Calculated properties

crystal; space group; system; functional; remark; result; expt.
ordered Ba0.5Sr2.5SnTe4; #38; -; PET-OMAD-S (machine-learned potential); -; atomic volume 35.9 Å³/atom; -
Ir3RhSi4; #6; germanium dopant on a silicon site (Ge_Si) (site 3 of 4), 1 in 16; DFT-r2SCAN; -; "lattice parameter a 5.555 Å; unit-cell edge length b 3.215 Å; c 6.306 Å; avg. dopant–NN distance (8 neighbors) 2.585 Å; per-atom volume change ΔV/V0 0.625 %"; -
Cd4HgS3Se2; R3m; (010) surface, 8.4 Å film; DFT-r2SCAN; -; conduction band minimum below the vacuum level 4.35 eV; -
Nb2Te; #129; 2D sheet, 2 layers; r²SCAN+D3(BJ); -; energy of cleavage 0.67 J/m²; -
LaYAgCu; -; (110) film, about 8 Å thick, with Cd for the outermost Ag; DFT-PBEsol; -; "⟨dNN⟩ 2.943 Å; thickness between the outermost atoms 5.234 Å; substituent–host NN distance in the slab 3.112 Å"; -
Co3Ni; #194; (10-10) facet, 8.5 Å film; HISS; -; calculated energy band gap 0.00 eV; -
SrCaSi4; P-3m1; (11-20) surface, 5.9 Å film; DFT-r2SCAN; -; surface energy 0.79 J/m²; -
Ca3Al2Ge4; #12; (110) facet, 11.5 Å film; DFT-HSE06; -; workfunction 3.39 eV; -
YCuSi; #129; neutral vacancy on the silicon sublattice (V_Si), 24-atom cell; DFT-r2SCAN; -; N(E) within ~0.4 eV of EF 0.442 states/eV per atom; -
BaV2O6; C2/m; (010) surface, 5.6 Å film; DFT-PBEsol; -; IP 7.07 eV; -
Ag2SnTe3; #9; arsenic dopant on a tellurium site (As_Te) (site 3 of 3), 1 in 18; DFT-HSE06; -; "calculated widest gap in the density of states around EF 0.298 eV; calculated energy separation between the highest filled and lowest empty states 0.000 eV"; undoped Ag2SnTe3 (phase not stated): band gap = 0.08 eV (thermal gap, transport)
Ge3Si3N8; P3; neutral Li interstitial, 28-atom cell, from the pure elements; LAK; doubtful: it includes the strain energy of another functional's geometry; E_form 1.63 eV; -